DFT results

r2SCAN+rVV10 gives GeSe (001) covered by Ba₄Sb₂O (001) a work of separation per unit area of 0.604 J/m², a shortest interfacial contact distance of 2.68 Å and an interface dipole potential step ΔV of -0.889 eV.
r2SCAN+rVV10 gives HgIn (112̄0) covered by IrO₂ (110) a work of separation per unit area of 2.13 J/m², a shortest interfacial contact distance of 2.13 Å and a contact potential across the interface of 2.04 eV.
r2SCAN+rVV10 predicts that LaCuOS (102) covered by Ag (110) (remark: this method failed a lab check: work of separation) has a work of separation per unit area of 0.974 J/m².
r2SCAN+rVV10 predicts that ScAl₃N₄ (010) [wurtzite (11-20)] covered by SrF₂ (110) has a work of separation per unit area of 1.04 J/m², a shortest interfacial contact distance of 1.79 Å and an interface dipole potential step ΔV of -1.44 eV.